monoclinic ordered Hf0.5Ti0.5SeTe (Pm), antimony substitutional on tellurium (next to 1 Hf and 2 Ti), site fraction 1/8 by SevenNet-0 (machine-learned potential) (remark: doubtful: it includes the strain energy of another functional's geometry) → energy of substitution 0.94 eV
trigonal Ge2SiC (P3m1), magnesium substitutional on silicon, site fraction 1/9 by PW91 (remark: doubtful: it includes the strain energy of another functional's geometry) → energy of substitution 0.83 eV
orthorhombic ordered Ge0.5Si0.5O2 (Cmmm), gallium substitutional on germanium, 1-in-4 doping, with +1.6% equibiaxial strain parallel to (001), a {001} plane of the underlying tetragonal lattice by GGA-PBEsol (remark: doubtful: it includes the strain energy of another functional's geometry) → energy of substitution 1.24 eV
tetragonal Cu2CdSiSe4 (I-4), indium substitutional on cadmium, site fraction 1/4 by GGA-PBEsol → energy of substitution 0.98 eV
wurtzite ZnS (P63mc), nitrogen substitutional on sulfur, site fraction 1/18 by GGA-PBE → energy of substitution 3.25 eV
trigonal SnGe11 (P3m1), phosphorus substitutional on germanium (site 10 of 11), site fraction 1/44 by GGA-PBE (remark: doubtful) → energy of substitution 0.21 eV
tetragonal Sr2TiRuO6 (P4/mmm), hydrogen substitutional on oxygen (next to 2 Ru), site fraction 1/24 by GGA-PBEsol → energy of substitution 3.20 eV
trigonal ordered CuIn0.5Ga0.5O2 (P-3m1), tin substitutional on gallium, site fraction 1/4 by GGA-PBEsol → energy of substitution 1.26 eV
diamond cubic Si (Fd-3m), Al substituting for Si, 1 in 54 by r²SCAN (remark: doubtful) → energy of substitution 1.00 eV
tetragonal Pt5InP (P4/mmm), zinc substitutional on indium, site fraction 1/4 by GGA-PBE → energy of substitution 0.06 eV
cubic NbO (Pm-3m), selenium substitutional on oxygen, site fraction 1/12 by GGA-PBE (remark: doubtful: it includes the strain energy of another functional's geometry) → energy of substitution 5.63 eV
tetragonal SrLaAlO4 (I4mm), lead substitutional on aluminum, site fraction 1/5 by r²SCAN → energy of substitution 9.18 eV
trigonal MoSi3C4 (P3m1), antimony substitutional on silicon (site 3 of 3), site fraction 1/12 by PET-OMAD-S (machine-learned potential) → energy of substitution 3.34 eV
Sc5AlN6 (C2/m), C substituting for N (next to 6 Sc), 1 in 12 by SevenNet-0 (machine-learned potential) → energy of substitution 3.53 eV
orthorhombic ordered PbS0.25Se0.5Te0.25 (Pmmm), arsenic substitutional on sulfur, site fraction 1/4 by MACE-MPA-0 (machine-learned potential) → energy of substitution 1.39 eV
rhombohedral ordered LiTa0.5Nb0.5O3 (R3), tin substitutional on niobium, site fraction 1/4 by GGA-PBE → energy of substitution 6.27 eV
rhombohedral Sb2Se2Te (R3m), bromine substitutional on tellurium, doped at 1 in 7, biaxially strained by +2% in the (0001) plane by PBEsol+D3 (remark: doubtful: it includes the strain energy of another functional's geometry) → energy of substitution -0.28 eV
YSc3AlN5 (R3m), S substituting for N (site 1 of 5), 1 in 15 by GGA-PBE (remark: doubtful) → energy of substitution 1.01 eV
monoclinic Ge2SiN4 (Pm), oxygen substitutional on nitrogen (site 1 of 8), site fraction 1/16 by LDA → energy of substitution -0.34 eV
trigonal Mg2Pb3SnS6 (P3m1), antimony substitutional on sulfur (site 2 of 6), site fraction 1/18 by SevenNet-0 (machine-learned potential) → energy of substitution 1.67 eV
Ag2PbSnSe4 (I-4), Si substituting for Sn, 1 in 4 by PET-OMat-S (machine-learned potential) → energy of substitution -0.09 eV
triclinic InGa2Al3N6 (P1), lead substitutional on gallium (site 2 of 2), site fraction 1/4 by GGA-PBE → energy of substitution 4.40 eV
PdAuSn8 (C2), Sb substituting for Sn (site 2 of 2), 1 in 24 by GGA-PBE (remark: doubtful: it includes the strain energy of another functional's geometry) → energy of substitution 0.17 eV
Be2Al3GaO8 (Pm), Cd substituting for Al (site 2 of 3), 1 in 9 by RPBE (remark: doubtful: it includes the strain energy of another functional's geometry) → energy of substitution 7.25 eV